## Fe2As (P4/nmm)
DFT-r2SCAN results
largest atomic moment: 2.94 μB
magnetisation: 0.00 T
size of the spin polarisation at Fermi level: 0.00 %
lead of parallel spins over the best other order: -5 meV per magnetic atom
experiment: ordered moment 2.05 μB (Cu2Sb type, for Fe, M(II) site)